Calculated properties

CsFeTiSe3 (#11)
functional: r2SCAN+rVV10
field gradient Vzz (Ti): -2.55 ×10²¹ V/m²
field gradient's asymmetry (Ti): 0.18
quadrupole coupling size (Ti): 15.2 MHz
highest NQR line (Ti): 3.25 MHz